First-principles data

We ran transition-state theory on r²SCAN+rVV10 on the reaction Zn-O + CH3OH → Zn-OCH3 + H-O of one molecule with one Zn-O bond in non-crystalline Zn<sub>2</sub>SiO<sub>4</sub> (at one 1.97 Å bond picked as typical, with the attacked Zn bonded to 4 O, and the leaving O to 1 Si and 2 Zn at angles of 117° and 130° to the bond) (remark: not checked against measurements; a learned potential made the glass; other bonds change too; the search is unsure in glasses with a metal; rough, as the saddle's unstable mode wasn't resolved; leaves out any barrier to the bond's final parting; includes a lasting rearrangement of the glass; no tunnelling or back reaction) and found that its common logarithm of the rate per bond in s⁻¹ at sorption equilibrium with 1 bar of gas at 400 °C is -14.5 and its common logarithm of the rate per bond in s⁻¹ at sorption equilibrium with 1 bar of gas at 900 °C is -6.9.

We ran transition-state theory on r²SCAN+rVV10 on the reaction Si-N + HBr → Si-Br + H-N of one molecule with one Si-N bond in non-crystalline Hf<sub>2</sub>Si<sub>2</sub>O<sub>5</sub>N<sub>2</sub> (at one 1.75 Å bond picked for a low transition state and as typical, with the attacked Si bonded to 2 O and 2 N, and the leaving N to 3 Si at angles of 110° and 120° to the bond) (remark: not checked against measurements; a learned potential made the glass; other bonds change too; may be several orders of magnitude too high; the search is unsure in glasses with a metal; the attacked bond doesn't fully break; a higher saddle may lie on the way; no tunnelling or back reaction) and found that its common logarithm of the rate per bond in s⁻¹ at sorption equilibrium with 1 bar of gas at 25 °C is -25.5.

We ran transition-state theory on r²SCAN+rVV10 on the reaction Si-O + NH3 → Si-NH2 + H-O of one molecule with one Si-O bond in non-crystalline TiSi<sub>2</sub>O<sub>6</sub> (at one 1.61 Å bond picked for a low product, with the attacked Si bonded to 4 O, and the leaving O to 1 Si and 1 Ti at an angle of 159° to the bond) (remark: not checked against measurements; a learned potential made the glass; other bonds change too; may be several orders of magnitude too high; the search is unsure in glasses with a metal; the highest of 3 saddles; rough, as the saddle's unstable mode wasn't resolved; includes a lasting rearrangement of the glass; no tunnelling or back reaction) and found that its common logarithm of the rate per bond in s⁻¹ at sorption equilibrium with 1 bar of gas at 25 °C is 3.5.

When the reaction Hf-O + H2 → Hf-H + H-O of one molecule with one Hf-O bond in non-crystalline La<sub>2</sub>Hf<sub>2</sub>O<sub>7</sub> (at one 1.98 Å bond picked for a low transition state, with the attacked Hf bonded to 6 O, and the leaving O to 1 Hf and 2 La at angles of 106° and 128° to the bond) is calculated with transition-state theory on r²SCAN+rVV10 (remark: not checked against measurements; a learned potential made the glass; other bonds change too; the search is unsure in glasses with a metal; rough, as the saddle's unstable mode wasn't resolved; the attacked bond doesn't fully break; the energy may include a settling of the glass; no tunnelling or back reaction), the common logarithm of the rate per bond in s⁻¹ at sorption equilibrium with 1 bar of gas at 400 °C is -1.3 and the common logarithm of the rate per bond in s⁻¹ at sorption equilibrium with 1 bar of gas at 900 °C is 1.8.

We ran transition-state theory on r²SCAN+rVV10 on the reaction Si-Si + CH3OH → Si-OCH3 + H-Si of one molecule with one Si-Si bond in a-Si:H supercell of composition H<sub>12</sub>Si<sub>108</sub> (hydrogen atomic fraction 10%) (at one 2.47 Å bond picked for a low transition state, with the attacked Si bonded to 4 Si, and the leaving Si to 4 Si at angles of 102°, 104° and 135° to the bond) (remark: not checked against measurements; a learned potential made the glass; other bonds change too; some cells of the glass have a lower form; may be several orders of magnitude too high; the highest of 3 saddles; no tunnelling or back reaction) and found that its common logarithm of the rate per bond in s⁻¹ at sorption equilibrium with 1 bar of gas at 25 °C is -3.1.